PBEsol run on NiIn5 in I4/mcm finished: density of states within about 0.4 eV of the Fermi level = 0.342 states/eV per atom
PBEsol run on TiCo4Au in F-43m, substitutional niobium impurity at the titanium site, 1 in 4 (remark: doubtful) finished: density of states within about 0.4 eV of the Fermi level = 1.244 states/eV per atom, spin polarisation near the Fermi level = -60.23 %, largest spin moment on one atom = 1.434 μB
HSE06 run on Nb6PtAg in Pm-3, Au substituting for Ag, 1 in 4 finished: density of states within about 0.4 eV of the Fermi level = 0.847 states/eV per atom
HISS+SOC run on Ta3Ti2VC6 in P-1, substitutional tungsten impurity at the tantalum site (site 2 of 2), 1 in 6 finished: density of states within about 0.4 eV of the Fermi level = 0.268 states/eV per atom